DFT results

WVC2 [#44] was studied in r²SCAN-L, where its calculated VBM–CBM gap equals 0.0 eV. Within HISS, Pt2NbTaSe6Te2 [#156] (periodic 1/1 multilayer) is found to have a calculated VBM–CBM gap of 0.0 eV. MnPd2Pt2Ni3 [P4/nmm] (2 + 2 superlattice) was studied in DFT (PBEsol), where its calculated VBM–CBM gap equals 0.0 eV. Within HSE06 hybrid DFT, BiBaN3 [#221] is found to have a calculated VBM–CBM gap of 0.0 eV. WTaS4 [#160] (periodic 1/1 multilayer) was studied in rVV10, where its calculated VBM–CBM gap equals 0.0 eV. CrVMoTaC2 [#6] (periodic 1/1 multilayer) was studied in HSE06 hybrid DFT, where its calculated VBM–CBM gap equals 0.0 eV. Within rVV10, ordered Ta0.5Nb0.5S2 [#164] (periodic 2/2 multilayer) is found to have a calculated VBM–CBM gap of 0.0 eV. Ba2CPNI2 [#8] was studied in DD-RSH-CAM, where its calculated VBM–CBM gap equals 4.4 eV. Hf2TaNbCr8 [P-4m2] (2 + 2 superlattice) was studied in HSE06 hybrid DFT, where its calculated VBM–CBM gap equals 0.0 eV. Within rMS-RPBEl, YCaSeS [#123] (periodic 1/1 multilayer) is found to have a calculated VBM–CBM gap of 0.0 eV. rock-salt lanthanum nitride [#225] was studied in optB88-vdW, where its calculated VBM–CBM gap equals 0.0 eV. Experimentally, MnNi3 (Pm-3m) has a band gap of 0 eV (ordered fcc, metallic, no gap). Within r2SCAN meta-GGA, L12 MnNi3 [Pm-3m] is found to have a calculated VBM–CBM gap of 0.0 eV. HgZnAg2Pd4 [#47] (periodic 3/3 multilayer) was studied in HSE06 hybrid DFT, where its calculated VBM–CBM gap equals 0.0 eV. Within r2SCAN meta-GGA, HfZrZnN [Amm2] (1 + 1 superlattice) is found to have a calculated VBM–CBM gap of 0.0 eV. CoSr2Ge [#160] was studied in PBEsol+DMFT, where its calculated VBM–CBM gap equals 0.0 eV. ordered Mg0.5Cd0.5At2 [#17] (periodic 4/4 multilayer) was studied in r2SCAN meta-GGA, where its calculated VBM–CBM gap equals 2.3 eV. TiTaWCo [F-43m] was studied in HSE06 hybrid DFT, where its calculated VBM–CBM gap equals 0.0 eV. CrHfZrSe [#38] (periodic 1/1 multilayer) was studied in PBEsol+DMFT, where its calculated VBM–CBM gap equals 0.0 eV. Within SCAN, WC-type zirconium monotelluride is found to have a calculated VBM–CBM gap of 0.0 eV. Within vdW-DF, NbSeS [#156] (periodic 1/1 multilayer) is found to have a calculated VBM–CBM gap of 0.0 eV. CaAuBi [P63mc] was studied in N12-SX, where its calculated VBM–CBM gap equals 0.0 eV. Within DFT (PBEsol), ZnAuPt2Sr4 [#187] is found to have a calculated VBM–CBM gap of 0.0 eV. Within HSE06 hybrid DFT, BiLaLiNaSe4 [#6] (periodic 2/2 multilayer) is found to have a calculated VBM–CBM gap of 2.1 eV. Within HISS, Mo2TiTaNb3 [#166] (periodic 2/2 multilayer) is found to have a calculated VBM–CBM gap of 0.0 eV.